Task: estimate the revPBE result for ordered Hf<sub>0.75</sub>Ti<sub>0.25</sub>O<sub>2</sub> (I-42m).
Answer: computed bandgap 3.31 eV

Q: What does DFT-PBE give for Mg<sub>2</sub>Zn<sub>4</sub>S<sub>5</sub>Se (P3m1)?
A: The electron effective mass is 0.18 mₑ.